Computed values

We ran HSE on tetragonal LiDyOSe (P4/nmm, No. 129) (remark: 4f levels left out) and found that its calculated direct gap Eg^dir is 3.53 eV.

When B2 FeCo is calculated with GGA-PBEsol, the phonon contribution to the resistivity at room temperature along the best-conducting axis is 2.36 μΩ-cm, the average transport spin polarization P (phonon scattering only) is 94 %, the unsigned mean current spin polarisation with phonon scattering alone is 94 % and the phonon-limited current spin polarization P, maximized over direction is 94 %.